{"formula": "(110)-oriented CoPtNi2Al4 surface", "sg": "P4mm, tetragonal", "case": "t_film = 10.2 Å", "xc": "PBEsol", "magnetic moment per atom [μB/atom]": 0.0}
{"formula": "NiAs-type ScTe", "case": "Mo on the Sc site, site fraction 1/24", "xc": "MACE-MPA-0 (machine-learned potential)", "ΔE_sub [eV]": 3.4}
{"formula": "(001)-oriented Ti3Zn2O surface", "sg": "P4_132, cubic", "case": "t_film = 10.1 Å", "xc": "WC", "DOS within ~0.2 eV of E_F [states/eV per atom]": 0.898}
{"formula": "Pb3Sn2HgTe6", "sg": "Pm, monoclinic", "case": "neutral missing Sn atom (site 1 of 2), 24-atom supercell, referenced to the pure elements", "xc": "r2SCAN", "remark": "doubtful: it includes the strain energy of another functional's geometry", "E_f [eV]": 0.8}
{"formula": "Y6Cu2Zn3Ag", "sg": "I4mm", "xc": "PET-OMAD-S (machine-learned potential)", "incompressibility [GPa]": 66}
{"formula": "BaGaTaO5", "sg": "C2/c, monoclinic", "case": "P on the O site (site 1 of 3), site fraction 1/20", "xc": "LDA", "total spin moment per cell [Bohr magnetons]": 1, "maximum spin magnetic moment on a single atom [Bohr magnetons]": 0.311}
{"formula": "Cu2HgSnSeTe3", "sg": "Cm, monoclinic", "xc": "HSEsol", "DOS within ~0.4 eV of E_F [states/eV per atom]": 0.043}
{"formula": "Sc4CuTe", "sg": "P2_1/m, monoclinic", "case": "P on the Te site, doped with 12.5% phosphorus", "xc": "HISS", "DOS within ~0.4 eV of E_F [states/eV per atom]": 0.605}
{"formula": "BaLaAl2Ge2", "sg": "P-3m1, trigonal", "xc": "HSE06", "remark": "doubtful: it includes the strain energy of another functional's geometry", "E_form [eV/atom]": -0.7}
{"formula": "Li6AsSb", "sg": "P-6m2, hexagonal", "xc": "PBEsol", "harmonic mean of the directional hole effective masses [m0]": 0.407, "G_H [GPa]": 26.64, "E_VRH [GPa]": 62.86, "C11 [GPa]": 80.56, "C12 [GPa]": 19.64}
{"formula": "Na4GaI5", "sg": "C2/m", "case": "(010) surface, 9.1 Å film", "xc": "vdW-DF2", "electron affinity (EA) [eV]": 2.3}
{"formula": "(100)-oriented Cr4Fe surface", "sg": "C2/m, monoclinic", "case": "t_film = 11.5 Å", "xc": "PBEsol", "work function [eV]": 4.4}
{"formula": "Ag5Al", "sg": "P4/mmm, tetragonal", "case": "neutral Ag-on-Al antisite defect, 24-site supercell", "xc": "rVV10", "DOS within ~0.4 eV of E_F [states/eV per atom]": 0.299}
{"formula": "Hf3S4Se2", "sg": "P31m, trigonal", "case": "sheet, 2L", "xc": "HSE06+D3", "remark": "doubtful", "electron affinity (EA) [eV]": 4.9}
{"formula": "Y3InO", "sg": "Pm-3m, cubic", "case": "Cd on the In site, site fraction 1/8", "xc": "r2SCAN", "lattice parameter along the a axis [Å]": 4.771, "⟨d_NN⟩ (dopant site, 12-fold coordination) [Å]": 3.375, "relative change in mean atomic volume [%]": -0.009}
{"formula": "CuAs2Se", "sg": "P3m1", "xc": "LDA", "C13 [GPa]": 42.26, "C33 [GPa]": 103.5, "C44 [GPa]": 25.18, "ν (Hill average)": 0.309}